Calculated properties

Calculations on the reaction OH* + iPrOH → OiPr* + H2O (iPrOH = isopropanol) on amorphous SiO2 with a methylated surface, used as a model of SiOCH, having 2.8 Si-CH3 and 1.4 OH per square nanometer (1.45 nm² cell, gas at 10 Pa) with transition-state theory on optB88-vdW//r2SCAN+rVV10 (remark: r2SCAN+rVV10 missed its lab check on sticking probabilities; one patch of a glass that a learned potential made; the slab may have a lower form) yield a log10 of the net rate per site in s⁻¹ at 150 °C, ignoring competing reactions of -6.1, a log10 of the net rate per site in s⁻¹ at 250 °C, ignoring competing reactions of -5.1, a log10 of the net rate per site in s⁻¹ at 350 °C, ignoring competing reactions of -4.5 and a log10 of the net rate per site in s⁻¹ at 450 °C, ignoring competing reactions of -4.0.